Computed values

[r2SCAN] H interstitial (H_i) near the interface, o-HfO2(100) on a-SiO2, z = 0.7 Å into a-SiO2 (z = 0 at interface 1), nearest bonded atoms 1 O at q = +1 and 1 Si at q = -1 (remark: one site in one model; shallow levels aren't counted): stable charge with the Fermi level at the VBM of orthorhombic HfO2 = 1 e, stable charge with the Fermi level at the CBM of orthorhombic HfO2 = -1 e